Computed values

When SnSi3O8 (space group Pmmm) is calculated with DFT (PBEsol), the bulk modulus is 259 GPa.

When YSc₂Rh₃ (space group P4/mmm, tetragonal) is calculated with SCAN, the volume is 17.5 Å³ per atom.

When SrY₂F₈ (space group C2/m, monoclinic) is calculated with DFT (PBEsol) (remark: without LO-TO splitting), the highest zone-center phonon frequency is 453 cm⁻¹.

When Mg₂Zn₄S₅Se (space group Pmm2, orthorhombic) is calculated with hybrid DFT (HSE06), the volume is 17.2 Å³ per atom.